Calculated properties

HgBeS2 (space group I-42d) by G0W0 with the Wannier-Mott model (from r2SCAN) → energy of the lowest direct exciton by G0W0 and the Bethe-Salpeter equation 2.77 eV
C26H22O2N6S16 (space group P-1) by G0W0 with the Bethe-Salpeter equation (from r2SCAN) → energy of the lowest direct exciton by G0W0 and the Bethe-Salpeter equation 1.87 eV, calculated binding energy of the exciton that the optical gap counts 0.63 eV, binding energy of the lowest singlet exciton on G0W0's levels 0.63 eV
Ba2PdO3 (space group Immm) by G0W0 with the Bethe-Salpeter equation (from r2SCAN) → energy of the lowest direct exciton by G0W0 and the Bethe-Salpeter equation 1.79 eV, binding energy of the lowest singlet exciton on G0W0's levels 0.46 eV
BaMoO$_{3}$F$_{2}$ (space group P$\bar{1}$) by G0W0 with the Bethe-Salpeter equation (from r2SCAN) → energy of the lowest direct exciton by G0W0 and the Bethe-Salpeter equation 3.98 eV, calculated binding energy of the exciton that the optical gap counts 3.00 eV